Compound & Space group & Case & Method & Remark & γ$_{surf}$ [J m⁻²] \\
\hline
Li2GeAs2 & Fdd2 & (111) surface & r2SCAN+rVV10 & - & 0.7 \\
cubic RbRu(CN)$_{3}$ & Fm$\bar{3}$m & (210)-oriented surface & r2SCAN+rVV10 & perhaps lowered by a distortion & 0.9 \\
monoclinic Tl$_{2}$PdAs$_{4}$Se$_{6}$S$_{2}$ & Cm & (110)-oriented surface & r2SCAN+rVV10 & - & 0.2 \\
trigonal KPrSnTe$_{3}$ & P3m1 & (01$\bar{1}$1)-oriented surface & r2SCAN+rVV10 & - & 0.5 \\